Simulation summary

Task: estimate the DFT-r2SCAN result for an oxygen divacancy in ZrHfO<sub>4</sub> (Pc, monoclinic) (on the O site with 2 Hf + 1 Zr neighbours at a mean 2.11 Å and the O site with 2 Hf + 2 Zr neighbours at a mean 2.19 Å, net spin 0 μB at charge +2 and 1 μB at charge +1) (remark: a lower electronic state was found; the host also self-traps holes; such energies were too low in their lab check).
Answer: vertical emission energy for radiative hole capture at charge state +1 1.92 eV and vertical absorption energy for exciting a valence band electron to the defect at charge +2 4.15 eV

Task: estimate the DD-PBE0 + transition-state theory with r2SCAN prefactors result for an O vacancy in amorphous InGaZnO4 of low density (4.75 g/cm³) (168-atom sample no. 2) (remark: a learned potential made the glass; not checked against measurements).
Answer: log₁₀(D₀ / cm² s⁻¹) for charge state +2, 100–400 °C 0.1